Calculated properties

We ran HSE06 on H(O) in corundum-type gallium(III) oxide (chemical potentials referenced to the elemental phases) (remark: not checked against measurements) and found that its defect formation energy E^f for a mid-gap Fermi level is 2.96 eV, its lowest-formation-energy charge state at midgap is 1 e and its formation energy at the VBM for charge state +1 is 0.64 eV.
We ran HSE06 on r2SCAN geometries on a Zn atom (bonded to 4 O at 1.93 to 2.06 Å) in amorphous In-Ga-Zn oxide (In:Ga:Zn = 5:1:3) (defect-free, quenched sample 4) (remark: such values missed their lab check; a learned potential made the glass) and found that its QCC C_Q for Zn-67 is -24.8 MHz.
When the nitrogen-on-oxygen substitutional defect in amorphous indium-gallium-zinc oxide (In:Ga:Zn molar ratio of 5:1:6) (oxygen position formerly bound to gallium (1.83 Å), zinc (1.90 Å) and indium (2.20 Å)) is calculated with HSE06 (relaxed in HSE06) (remark: a learned potential made the glass; not checked against measurements, and a related check on crystals missed; one site in one model), the transition level ε(+/0) measured down from the CBM is 0.05 eV, the transition level ε(0/−) measured down from the CBM is 0.01 eV, the transition level ε(+/−) measured from the VBM is 2.07 eV, the transition level ε(+/0) measured from the VBM is 2.05 eV and the transition level ε(0/−) measured from the VBM is 2.09 eV.
When the reaction MoCl5 → MoCl4* + Cl* at a full inhibitor layer of ethanol (bound by EtOH + OH* → C2H5O* + H2O; 5.9 per nm²) on amorphous HfO2 with 6.7 OH per nm² (1.19 nm² cell, gas at 10 Pa) is calculated with transition-state theory on r2SCAN+rVV10 (remark: not checked against measurements; from a constrained structure, not a true saddle; one patch of a glass that a learned potential made; with estimated vibrations), the log10 A (s⁻¹), reaction from the adsorbed state, 400 °C is 10.7 and the log10 of the rate constant from the adsorbed state in s⁻¹ at 400 °C is 2.4.
When the encounter complex in the gas-phase silyl-transfer reaction between AlCl₃ and SiH₂Cl₂ yielding Al(SiHCl₂)Cl₂ and HCl (multiplicity = 1) is calculated with ωB97X-D3(BJ), the hydrogen–chlorine distance for the bond that the reaction forms is 3.10 angstrom and the H-Cl Mayer bond order (bond formed by the reaction) is 0.00.
We ran GGA-PBEsol on the band of the Si-N stretch of NH2 bonded to Hf and Si (mixed with the motion of the slab's own bonds; one mode per cell) at the reacting site after the step N-H* + Hf(NEtMe)4 → N-Hf(NEtMe)3* + HNEtMe on α-cristobalite SiO₂(101) surface with 4.9 NH₂/nm² (supercell cross-section 1.6 nm²) (remark: not checked against measurements; one of several forms of this termination; the product may have lower forms; less sure, as it couples to atoms that were held) and found that its out-of-plane IR intensity per cell is 67 km/mol.
When a Ga atom (bonded to 4 O; 3.23 Å from the defect) at interstitial H (charge +1; as a hydroxyl; nearest metals Zn at 2.4 Å, In at 2.6 Å, In at 2.9 Å, In at 3.1 Å and Ga at 3.2 Å) in low-density amorphous InGaZnO₄ (5.24 g/cm³) is calculated with r²SCAN (remark: not checked against measurements; a learned potential made the glass; without the cell's charged background, about 0.2 eV higher per unit of positive charge; with the core hole its sign may differ), the Ga 1s binding energy shift in the initial-state approximation, relative to the Ga mean in the pristine film is 0.41 eV and the Ga 1s binding energy shift in the initial-state approximation, relative to the same atom without the defect is 0.15 eV.
We ran PBEsol ΔSCF on r2SCAN+rVV10 geometries on an N atom (in C2H6N; bonded to 2 C, and to Zr of the surface) of reacted Zr(NMe2)4 (split into C6H18N3Zr (on O and Zr) and C2H6N (on Zr)) on clean m-ZrO₂(1̄11) (coverage = 0.75/nm2) (remark: not checked against measurements; other products may be lower) and found that its N 1s core-electron binding energy shift (ΔCEBE) from N attached to 2 C and one Zr in gaseous Zr(N(CH3)2)4 is -0.62 eV.